[transition-state theory on optB88-vdW//r2SCAN+rVV10 (no better than guessing on published processes)] bare Mo(110) versus amorphous SiO2 with 4.1 OH per nm², initial uptake of MoCl5 after the inhibitor benzotriazole (100 Pa; a layer with a one-molecule gap in each cell wherever it stays), precursor at 10 Pa (remark: r2SCAN+rVV10 missed its lab check on sticking probabilities; first steps on ideal surfaces, not a film's selectivity; one patch of a glass that a learned potential made; the slab has a lower form; this approach missed its lab check on selectivity; uptake on Mo(110) may be too high; uptake on SiO2 may be too low): log10 uptake rate on Mo(110) minus log10 uptake rate on SiO2 at 250 °C = 1.9, log10 uptake rate on Mo(110) minus log10 uptake rate on SiO2 at 400 °C = 2.5